## InGaZnO4 (amorphous, bare surface), surface Ga atom (bonded to 3 O, and to N of the adsorbate; 1.0 Å below the adsorbate-free surface's top heavy atom) beside reacted Ta(NMe2)5 (split into C8H24N4Ta (on Ga and O) and C2H6N (on Ga)), surface coverage 0.86 nm⁻²
r2SCAN ΔSCF on r2SCAN+rVV10 geometries results
remark: its lab check passed, but had no case like this; one small patch, and a learned potential made the glass; other products may be lower
ΔBE(Ga 2p3/2) vs. the substrate peak: 0.35 eV
Ga 2p3/2 CLS in the initial-state approximation, relative to the substrate peak: 0.27 eV
core-hole screening contribution to the Ga 2p3/2 BE shift relative to the substrate signal: 0.08 eV